DFT results

| formula | symmetry | case | theory | remark | result |
|---|---|---|---|---|---|
| double perovskite LiSr₂ReO₆ | I4/m | (100) surface plane, 5.5 Å thick film | DFT-PBEsol | - | surface energy 1.0 J/m² |
| ordered Bi₂S₁.₅Te₁.₅ | Cm | (010) surface plane, 4.2 Å thick film | RPBE+D3 | - | ionization energy 4.7 eV |
| marcasite-type OsP₂ | - | (010) surface plane, 8.8 Å thick film | WC | doubtful: the gap is so narrow that the bands may be crossed or inverted | theoretical direct band gap 0.607 eV |
| RbBSe₃ | P2₁/c | (010) surface plane, 18.4 Å thick film | DFT-PBEsol | - | EA 2.2 eV |
| OICl | R-3 | oxygen-site nitrogen, substituted fraction x = 1/12 | DFT-PBEsol | - | cell parameter a 15.42 Å; unit cell dimension c 6.636 Å; mean distance between the dopant and the closest atom 1.961 Å; atomic volume change ΔΩ/Ω0 -0.266 % |
| Ge2N2O | Cmc21 | (010) surface, 5.8 Å film | DFT-PBE | - | surface energy 1.4 J/m² |
| ordered WS₀.₅Se₁.₅ | Pmn2₁ | two-dimensional (2D) nanosheet, 1-layer | PBE+D3(BJ) | - | cleaving energy 0.6 J/m² |
| ordered Ge₀.₁₂₅Si₀.₈₇₅ | C2/m | neutral germanium vacancy, 32-atom host supercell | DFT-HSE06 | doubtful: the cell, or its vacuum, may be too small for this result | theoretical max. energy gap near EF 1.024 eV; theoretical gap between the highest occupied and lowest unoccupied levels 1.024 eV |
| PtNi₄ | C2/m | - | DFT-PBEsol | - | total magnetic moment per atom 0.6 μB/atom |
| Co₂Cu | P-3m1 | cobalt-site iron (site 1 of 4), 4.17% Fe doping | DFT-PBEsol | - | cell parameter a 2.463 Å; unit cell dimension c 24.47 Å; mean distance between the dopant and its 12 nearest neighbours 2.497 Å; atomic volume change ΔΩ/Ω0 0.229 % |
| HfZr₂Ti₃N₆ | C2/m | (100) surface plane, 9.3 Å thick film | optB88-vdW | - | electronic DOS in a window of about ±0.2 eV centered on the Fermi energy 0.385 states/eV per atom |
| HfO2 | P42/nmc | (100) surface, 10.8 Å film | DFT-PBE | - | ionization energy 5.8 eV |